First-principles data

formula	functional	result
phosphorus dopant replacing silicon at site 1 of atomic plane 5 (coordinated by 4 Si) at the interface between silicon and amorphous Ti0.50Si0.50, sample 3	r2SCAN (VASP, relaxed, k points: 4)	bulk-to-site segregation energy -0.0313 eV; change in n-type Schottky barrier height -0.388 eV; ΔV (doped − undoped) -3.38 Å3
substitutional P on Si site 1 (1 Ge and 3 Si neighbors) in layer 4 of the a-Ti0.50(Si,Ge)0.50/Si0.5Ge0.5 interface (sample 4)	r2SCAN (our DFT code, unrelaxed)	bulk-to-site segregation energy -0.33 eV; change in n-type Schottky barrier height -0.572 eV
As for Si in plane 2 (site 4, with 4 Si as neighbours) at a contact of amorphous Mo0.33Si0.67 on Si, sample 2	PET-MAD (a learned potential, unrelaxed)	bulk-to-site segregation energy -0.104 eV
interstitial In in the amorphous film of an a-Ti0.50(Si,Ge)0.50/Si0.5Ge0.5 contact (site 1, 1 Ti, 4 Ge and 2 Si neighbors, sample 11)	PET-MAD (a learned potential, unrelaxed)	bulk-to-site segregation energy -0.268 eV